When a (101)-oriented surface of In4AuNi in P4/mmm (7.3 Å thick) is calculated with HSE06, the work function is 4.10 eV.
When the (11-20) surface of ZnIn4P4S in R3m (6.2 Å film) is calculated with HSE06, the theoretical band gap is 1.34 eV.
We ran BLYP on Ga3In3N5As in Cm (remark: doubtful: it includes the strain energy of another functional's geometry) and found that its formation enthalpy is 0.02 eV per atom.
When a (0001)-oriented surface of AlAu in P63/mcm (7.1 Å thick) is calculated with HSEsol (remark: doubtful: it includes the strain energy of another functional's geometry), the surface energy per unit area is 1.17 J/m².
When a neutral Nb-on-Ta antisite defect (site 2 of 3) in WNbTa6C8 in Immm (32-atom cell, chemical potentials of the pure elements) is calculated with PET-OMat-S (machine-learned potential), the E_form is 0.20 eV.
When As at the S position (site 2 of 2) in W3TaS2Se6 in P3m1 (on 1 of 6 sublattice sites) is calculated with r2SCAN+D3(BJ), the substitution energy is 2.01 eV.
When a neutral Nb monovacancy (site 1 of 2) in TiNb2Hf2C5 in R3m (40-atom cell, chemical potentials of the pure elements) is calculated with rev-vdW-DF2 (remark: doubtful: it includes the strain energy of another functional's geometry), the E_form is 7.39 eV.
We ran r2SCAN on the (10-11) surface of Ir2Ni3 in R-3m (6.8 Å film) and found that its work function is 4.85 eV.
We ran MS-PBEl on Cu at the Ni position in NiCaN in P42/mmc (on 1 of 8 sublattice sites) and found that its N(E) within ~0.4 eV of EF is 0.394 states/eV per atom, its spin polarization ratio near the Fermi energy is -16.49 % and its highest spin moment of any atom is 0.747 μ_B.
We ran r2SCAN on the (010) surface of Ta4W3 in Cm (6.4 Å film) and found that its N(E) within ~0.2 eV of EF is 1.010 states/eV per atom.
We ran PBEsol on a neutral Y monovacancy (next to 3 P and 3 Te) in ZnY8P3Te4 in R-3m (32 atoms/cell) and found that its N(E) within ~0.4 eV of EF is 0.422 states/eV per atom.
We ran PET-OMat-S (machine-learned potential) on a (10-10)-oriented surface of Al3CoTa2 in P63/mmc (4.4 Å thick) and found that its surface energy per unit area is 1.91 J/m².